DFT results

When a neutral Ag-on-Sb antisite in Ag2SnSbTe4 (P2/m) (32-atom cell) is calculated with HSE06, the density of electronic states g(E) within roughly 0.4 eV on either side of the Fermi level is 0.301 states/eV per atom.
When LaRhAsO (P4/nmm) is calculated with MACE-MPA-0 (machine-learned potential), the isotropic shear modulus μ (Hill approximation) is 42.06 GPa, the polycrystalline Young's modulus (Hill) is 110.2 GPa, the second-order elastic constant C11 is 180.5 GPa, the second-order elastic constant C12 is 82.39 GPa, the second-order elastic constant C13 is 72.68 GPa and the second-order elastic constant C33 is 100.0 GPa.
We ran r²SCAN+rVV10 on a 2D form of orthorhombic TlBr (Cmcm) (1 monolayer) and found that its energy of cleavage is 0.4 J m⁻².
When Ru on the Ti site (7-fold site) in tetragonal Ti5Se4 (I4/m) (1 in every 15 substituted) is calculated with MS-B86bl, the density of electronic states g(E) within roughly 0.4 eV on either side of the Fermi level is 0.669 states/eV per atom.